Computed values

h-BN (P6<sub>3</sub>/mmc), B vacancy next to H in an interstitial position (V<sub>B</sub>–H<sub>i</sub>), at the measured lattice, charge -1, spin 1/2, about C2v symmetry, nucleus: B with 3 N at 1.44 to 1.45 Å, 3.78 Å from the atom with the most spin, mean of 2 alike | HSE (remark: in a test radical the isotropic part was over 25% off the all-electron value) | ¹¹B isotropic HFCC: 5.16 MHz | A<sub>dip</sub>(¹¹B) (A∥ = A<sub>iso</sub> + 2A_dip): 0.77 MHz
4H-SiC (P63mc), interstitial B, 4H polytype, charge 0, spin 1/2, about Cs symmetry, nucleus: B with 1 C at 1.39 Å and 2 Si at 1.87 to 1.90 Å, part of the defect, 1.39 Å from the atom with the most spin | HSE (remark: this charge is never the stable one; in a test radical the isotropic part was over 25% off the all-electron value) | ¹¹B isotropic HFCC: -20.8 MHz | A<sub>dip</sub>(¹¹B) (A∥ = A<sub>iso</sub> + 2A_dip): 7.15 MHz